DFT results

Formula  Space group  Method  Result
ScInTe3  R3m  r2SCAN+rVV10  static dielectric constant 15
AlSiZr2  Amm2, No. 38  r2SCAN  plasma energy in r2SCAN 3.79 eV; resistivity at 300 K of a square wire 8 nm wide in r2SCAN 25.2 μΩ cm; phonon-limited resistivity at 77 K by Ziman's formula in r2SCAN 2.64 μΩ cm; Drude lifetime of the electrons at 300 K in r2SCAN 16.0 fs; rise of the phonon-limited resistivity with temperature at 300 K 0.384 % per K; ratio of the highest to the lowest resistivity by direction in r2SCAN 2.25